DFT results

AgFeO4Se (P21/c, No. 14) was studied in r2SCAN+U+rVV10, where its mass per unit volume equals 5.84 g/cc and its decomposition energy ΔE_d (compound minus competing phases) equals 73 meV/atom.